DFT results

DFT (r2SCAN) gives a Zn atom (bonded to 4 O; 3.96 Å from the defect) at interstitial H (charge -1; as H on metal; nearest metals Ga at 1.6 Å, Zn at 2.0 Å, Ga at 2.8 Å, In at 3.0 Å and Ga at 3.3 Å) in amorphous form of InGaZnO4 (remark: such values missed their lab check; a learned potential made the glass; usually not the lowest form at this charge; includes a lasting rearrangement of the glass) a C_Q(⁶⁷Zn) of 30.2 MHz and an electric field gradient asymmetry parameter of 0.60.
DFT (r2SCAN) predicts that interstitially incorporated Ir in amorphous Al2O3 (charge +1, mean over cells' lowest sites) (remark: a learned potential made the glass) has a QB(Ir) of 0.25 e and a total spin moment M_tot of 0 μB.
HSE06 on r2SCAN+rVV10 geometries predicts that ZrO2 (polar orthorhombic Pca2₁) doped with Ca on 3.12% of the cation sublattice and charge-balanced by vacancies on 1.56% of O sites (stress-free, one quasi-random Zr31CaO63 cell, uniform polarization reversal through the tetragonal structure) has a calculated energy band gap (at the transition state) of 5.34 eV.
RPBE//rev-vdW-DF2 predicts that the bond scission of adsorbed CH3C(O)CHCCHCH that gives CH3C(O)CHCCHC* and H* on iridium (111) has an Ea from the adsorbed reactant of 0.56 eV.
DFT (r2SCAN) gives interstitial Mo in alpha-AlF3 (R-3c) (remark: the spin is unsure; a lower state may be missing) a no. of unpaired electrons for defect charge -2 of 2, a μ_Mo in the PAW sphere at defect charge state q = +4 of 1.76 μB, a μ_Mo in the PAW sphere at defect charge state q = +3 of 2.64 μB, a μ_Mo in the PAW sphere at defect charge state q = +2 of 1.84 μB, a μ_Mo in the PAW sphere at defect charge state q = +1 of 0.91 μB and a μ_Mo in the PAW sphere at defect charge state q = 0 of 1.83 μB.
r2SCAN+rVV10//rev-vdW-DF2 gives the reaction of surface-bound MoNI with one hydrogen adatom that leaves MoN and HI adsorbed on the Mo/N-terminated (001) face of beta-phase Mo2N (remark: the same calculation in rev-vdW-DF2 missed its lab check; only an estimate, as no saddle converged) an Ea relative to separately adsorbed reactants of 2.71 eV.
TASK predicts that a dangling bond on an N atom bonded to three Ga, near Si3N4/polar-GaN interfaces (1.1 Å into the GaN from interface 2, the N face, (000-1), of GaN against Si3N4) (remark: one site in one model; shallow levels aren't counted) has a most stable defect charge state with the Fermi energy at the valence-band maximum of GaN of 0.00 e and a q(EF = E_CBM), GaN of -1 e.
ωB97M-V//ωB97X-D3(BJ) gives the gas-phase dissociation GaCl2(OiPr)⁺ → GaCl2 + OiPr⁺ (rearranged) (remark: not checked against measurements; the ion is at best metastable) a dissociation energy at 0 K of -0.38 eV.
rev-vdW-DF2 gives MoO2_ads → MoO_ads + O_ads on silicon-terminated tetragonal MoSi2(112) (remark: this method missed its lab check; a much lower path may exist) an Ea from the adsorbed reactant of 1.18 eV.
DD-PBE0 on HSE06 geometries predicts that a complex of a silicon vacancy and silicon-site arsenic in 4H-carborundum (4H polytype, charge -1, spin 1, on the quasi-cubic site of Si and the quasi-cubic site of Si, about C1 symmetry, nucleus: Si with 4 C at 1.83 to 1.90 Å, 4.92 Å from the atom with the most spin) has an atomic spin population (Voronoi partitioning) of 0.008 electrons.
HSE06-D3//r2SCAN+rVV10 gives GeH4 on pristine cubic (bixbyite) Y2O3(111) (coverage 0.52 per nm², intact) (remark: not checked against measurements) an adsorption energy, defined as E(adsorbate/surface) − E(surface) − E(free adsorbate) of -0.54 eV.
r2SCAN ΔSCF gives an O atom (neighbours Ga at 1.83 Å (which has 4 O), Zn at 2.06 Å (4 O), In at 2.14 Å (5 O), Zn at 2.16 Å (5 O); 2.58 Å from the defect) at an O vacancy (charge +2; the missing O was bonded to 2 In and 1 Ga; nearest metals In at 2.2 Å, Ga at 2.3 Å, In at 2.6 Å, In at 3.0 Å and Ga at 3.4 Å) in amorphous In-Ga-Zn oxide (In:Ga:Zn = 3:2:1) (remark: not checked against measurements; a learned potential made the glass; without the cell's charged background, about 0.2 eV higher per unit of positive charge) an O 1s binding energy relative to the average for oxygen in the defect-free film of 0.60 eV.
RPBE on r2SCAN geometries predicts that Ge on W's site at the top of the slip by 1/2[11-1] on (112) in W (Im-3m) (remark: not checked against measurements) has an E_seg at the site nearest the fault plane, negative for binding of -1.198 eV.
r2SCAN+rVV10 with HSE06 band edges predicts that Si on Ga's site in zinc-blende GaSb (F-43m) (in the growth that favours it most, with chemical potentials relative to the elements of 0 eV for Si and -0.42 eV for Ga) (remark: an unsure finite-size correction; not checked against measurements) has an E_f(q = +1, EF = E_VBM) of 0.30 eV, an E_f(q = -1, EF = E_VBM) of 2.48 eV and a defect formation energy with EF halfway between the VBM and CBM of 0.74 eV.
hybrid DFT (HSE06) gives a Si dangling bond (backed by two C and one N) near the interface of nitrided SiO2 on 4H-SiC(11-20) (0.7 Å into the 4H-SiC from interface 1) (remark: one site in one model; shallow levels aren't counted) a favored charge state with the Fermi energy at the 4H-SiC VBM of 1 e and a most stable charge state when EF lies at the CBM of 4H-SiC of -1 e.
PBEsol ΔSCF on r2SCAN geometries predicts that a complex of the hydrogen interstitial and phosphorus on a lattice site in diamond-cubic germanium (Fd-3m) (at the measured lattice, charge 0, atom: Ge with 1 P at 2.38 Å and 3 Ge at 2.45 to 2.47 Å, 2.4 Å from the defect) (remark: such values missed their lab check; one k-point can split like atoms by about 0.3 eV) has a change in germanium 2p binding energy from its perfect-crystal value of 0.22 eV.